{"formula": "C15 ZrV2", "sg": "Fd-3m", "case": "-2.4% biaxial strain in the (001) plane", "xc": "AM05", "density of electronic states g(E) within roughly 0.2 eV on either side of the Fermi level [states/eV per atom]": 1.839, "E_strained − E_unstrained [meV atom⁻¹]": 4.800, "average in-plane stress (σ_xx + σ_yy)/2 (tensile > 0) [GPa]": -2.169}
{"formula": "Ca3Pb", "sg": "Pm-3m", "case": "+0.8% uniaxial strain along [001]", "xc": "GGA-PBEsol", "remark": "doubtful", "density of electronic states g(E) within roughly 0.2 eV on either side of the Fermi level [states/eV per atom]": 0.286}
{"formula": "WMoSe4", "sg": "Pmma", "case": "+3% biaxial strain in the (100) plane, other dimensions held", "xc": "PBE+D3(BJ)", "ε(0)": 14.1}
{"formula": "TiNbN2", "sg": "C2", "xc": "PET-OMat-S (machine-learned potential)", "remark": "without LO-TO splitting", "highest-frequency Γ mode without LO–TO splitting [cm-1]": 603}
{"formula": "AlInAsP", "sg": "Pm", "xc": "GGA-PBE", "P-site bond length averaged over the 4 nearest neighbours [Å]": 2.500}
{"formula": "VSeTe", "case": "sheet, +3% uniaxial strain in its plane, at right angles to a shortest lattice vector", "xc": "GGA-PBE", "density of electronic states g(E) within roughly 0.2 eV on either side of the Fermi level [states/eV per atom]": 0.297, "spin polarization P close to the Fermi level [%]": -23.24, "largest local magnetic moment (spin contribution) [μ_B]": 0.879}
{"formula": "In2AlP2Sb", "sg": "Imm2", "xc": "PET-MAD-S 1.6+D3(BJ) (machine-learned potential)", "cell volume per atom [Å3/atom]": 26.3}
{"formula": "VSiC2", "sg": "P63mc", "xc": "r2SCAN+rVV10", "density of electronic states g(E) within roughly 0.2 eV on either side of the Fermi level [states/eV per atom]": 0.464}
{"formula": "Al2AgCo", "sg": "P4/mmm", "xc": "GGA-PBEsol", "formation energy per atom [eV atom⁻¹]": -0.35}
{"formula": "Ag2SiTeO6", "sg": "R3", "xc": "MACE-MPA-0 (machine-learned potential)", "frequency of the lowest Γ-point optical mode (negative values denote imaginary frequencies) [cm-1]": 72.43}
{"formula": "W3MoSe6Te2", "sg": "P3m1", "case": "+1.5% biaxial strain in the (0001) plane, other dimensions held", "xc": "HSE06@PBE", "calculated bandgap energy [eV]": 0.99}
{"formula": "In3ScN4", "sg": "Pm-3m", "case": "-1.5% isotropic strain within the (001) plane", "xc": "MACE-MPA-0+D3(BJ) (machine-learned potential)", "remark": "without LO-TO splitting", "highest-frequency Γ mode without LO–TO splitting [cm-1]": 485}
{"formula": "ZrSiC2", "sg": "P63mc", "case": "-3% isotropic strain within the (10-10) plane", "xc": "LAK", "remark": "doubtful: the k-points may have missed a band edge, or a crossing of bands", "calculated bandgap energy [eV]": 1.21}
{"formula": "AlGa2PAs2", "sg": "Pm", "case": "+2% isotropic strain within the (001) plane", "xc": "GFN1-xTB (tight binding)", "E_strained − E_unstrained [meV atom⁻¹]": 6.986, "average in-plane stress (σ_xx + σ_yy)/2 (tensile > 0) [GPa]": 2.421}
{"formula": "Mn2P", "sg": "P-62m", "case": "spins ferromagnetic", "xc": "DFT-LDA", "spin polarization P close to the Fermi level [%]": 26.41, "largest local magnetic moment (spin contribution) [μ_B]": 2.350, "lab value": "Mn2P (hexagonal, P-62m): ordered moment = 0.02 μB (for Mn, 4.2 K, Mn I site)"}
{"formula": "Pb3Cd2S4Se", "sg": "R3m", "xc": "GGA-PBE", "density [g cm⁻³]": 6.999, "average nearest-neighbor distance [Å]": 2.877, "unit-cell parameter a [Å]": 4.137, "cell length c [Å]": 50.60, "Cd-site bond length averaged over the 6 nearest neighbours [Å]": 2.819}